Crystal, Space group, System, Theory, Remark, Result
ZnPd2Cu, Fm-3m, -1.6% biaxial strain in the (110) plane, DFT (PBEsol), -, DOS within ~0.2 eV of E_F 0.171 states/eV per atom; Fermi velocity averaged over the Fermi surface 9.623 10⁵ m/s; E_strain 7.138 meV atom⁻¹; half-trace of the in-plane stress tensor (compression negative) -5.556 GPa
PtTa2S4Se2, C2/m, -, HISS, -, calculated E_g 0.0 eV
Na2InAlSeS3, P1, -, DFT (r2SCAN), -, total (electronic + ionic) dielectric constant 7
MgCdSe2, P-4m2, -, hybrid DFT (HSE06), without LO-TO splitting, top zone-centre optical mode 313 cm-1
Ba3SrAg4Se6, Cm, -, hybrid DFT (HSE06), -, calculated smallest valence-to-conduction band gap at the same k-point 1.989 eV
WIr2Ni, P4/mmm, -, hybrid DFT (HSE06), -, DOS within ~0.2 eV of E_F 0.626 states/eV per atom; Fermi velocity averaged over the Fermi surface 3.681 10⁵ m/s; Hill shear modulus 143.4 GPa; Hill-averaged Young's modulus 377.8 GPa; elastic stiffness constant C11 471.6 GPa; elastic stiffness constant C12 289.9 GPa
CsLi2Sb, Amm2, -, SevenNet-0 (machine-learned potential), -, bulk modulus B 17 GPa
KRbS, P4_2/mmc, -, PBEsol+D3, -, harmonic mean of the directional hole effective masses 2.268 m₀
TaRh4Al5, P4/mmm, -, hybrid DFT (HSE06), doubtful: it includes the strain energy of another functional's geometry, formation enthalpy -1.1 eV per atom
Mg2Mn2Ti, I4/mmm, -, mBEEF, doubtful, net magnetization 1.1 Bohr magnetons per atom
PbZn3TeSe3, Pm, -, BEEF-vdW, -, formation enthalpy -0.5 eV per atom
Ag2AlBS4, I-4, -, hybrid DFT (HSE06), -, calculated E_g 3.3 eV
Pt2AuZn3, P4/mmm, -, MS0, -, DOS within ~0.2 eV of E_F 0.243 states/eV per atom
Fe5Pb, P-3m1, -, hybrid DFT (HSE06), without LO-TO splitting, top zone-centre optical mode 272 cm-1
Ba2ZnCd3O6, C2, -, DFT (r2SCAN), doubtful, mean electronic dielectric constant ε_∞ 4.730; long-wavelength index of refraction (isotropic average) 2.175
InAl3Sb2As2, Cm, under biaxial strain of -0.8% in the (010) plane, hybrid DFT (HSE06), -, calculated E_g 0.7 eV